According to the study of doping limits (r2SCAN+rVV10, against HSE06's band edges), Cd1 Hg1 S2 (space group No. 156) has an n-type Fermi-level limit below E_C of -0.65 eV, a VBM-referenced Fermi energy at the hole-doping limit of 0.11 eV and a lower of the two doping limits, each measured into the gap from its band edge of -0.65 eV.
According to r2SCAN, Mo1 Ti3 V1 (space group No. 11) has a magnetic moment of 0.00 μB/atom.
According to r2SCAN, Ba15 Ca1 O64 Ti24 (space group No. 8) has a volume per atom of 14.3 Å³ per atom.
At the r2SCAN level, Ag1 Sn1 Y1 (space group No. 186) shows a computed energy band gap of 0.00 eV.
At the HSE06 level, Cd1 Mg1 S1 Te1 (space group No. 160) shows a computed min. direct gap of 1.61 eV and a computed band-gap energy (incl. SOC) of 1.30 eV.
At the r2SCAN+rVV10 level, As1 Cu1 Ga2 Se2 (space group No. 119) shows a formation enthalpy of -0.51 eV per atom.
At the the study of a defect (r2SCAN, along one configuration coordinate) level, Mo incorporated on the Cu sublattice in Ag2 Cu1 O4 P1 (space group No. 1) shows a full width at half height of the defect luminescence band at room temperature of 0.46 eV and a HR factor of the defect of 17.6.
At the r2SCAN+rVV10, against HSE06's band edges level, Bi incorporated on the Te sublattice in Se2 Te1 Zn3 (space group No. 9) shows an acceptor ionisation energy (E_A − E_V) of 0.95 eV, an ionisation energy of the defect's deepest level with respect to the closer band edge of 0.95 eV, a defect-related photoluminescence (PL) peak energy of 1.02 eV and a classical energy barrier to non-radiative capture at the defect of 0.86 eV.
According to r2SCAN+rVV10, a (010)-oriented surface of wolframite-type nickel(II) tungstate has an electron affinity (semilocal DFT) of 4.28 eV and an IE (semilocal DFT) of 6.41 eV.
According to r2SCAN, Fe7 Ga3 (space group No. 12) has a magnetic moment of 1.77 μB/atom.
At the r2SCAN level, Bi5Ru2O12 (space group C2/m) shows a mass density of 8.73 g/cc, a formation energy with respect to competing phases of 22 meV/atom and an atomization energy per atom of 4.29 eV per atom.
At the r2SCAN+rVV10 level, S1 Sr1 Te2 (space group No. 113) shows a formation enthalpy of -0.92 eV per atom.